Calculated properties

| Compound | Space group | Theory | Formation enthalpy [eV atom⁻¹] |
|---|---|---|---|
| CaThNb₂O₈ | I4̄ | DFT-r2SCAN | -3.39 |